single W adatom on Cu(111) with Ge in a quarter of its top layer; RPBE (remark: the same calculation in r2SCAN+rVV10 missed its lab check on metal adatoms; the adatom is metastable, as it's lower once it enters or rearranges the surface; functionals disagree on its spin; the added element's arrangement is assumed); adsorption energy referenced to the isolated gas-phase atom (negative if bound): -2.548 eV
single Co adatom on Ta(110) with Pb in a quarter of its top layer; PBEsol (remark: the same calculation in r2SCAN+rVV10 missed its lab check on metal adatoms; the adatom is metastable, as it's lower once it enters or rearranges the surface; functionals disagree on its spin; the added element's arrangement is assumed); adsorption energy referenced to the isolated gas-phase atom (negative if bound): -5.126 eV
Na monomer on Mo(110); r2SCAN+rVV10 (remark: this method missed its lab check on metal adatoms); adsorption energy referenced to the isolated gas-phase atom (negative if bound): -2.248 eV
a single W adatom on two layers of pseudomorphic Rh on Ru(0001); PBEsol (remark: the same calculation in r2SCAN+rVV10 missed its lab check on metal adatoms; the added element's arrangement is assumed); adsorption energy referenced to the isolated gas-phase atom (negative if bound): -7.744 eV